V_O with NH added, near the amorphous HfO₂/amorphous In₂O₃ interface, distance from interface 1 into the amorphous In₂O₃: 0.6 Å by HSE06 (remark: one site in one model; the passivant doesn't stay bonded at the defect; the defect moves or rebonds away from this site; includes a wider rearrangement of the stack; this method missed its lab check) => Fermi level above the amorphous In₂O₃ VBM at which charge states +6 and +5 have equal formation energy 1.02 eV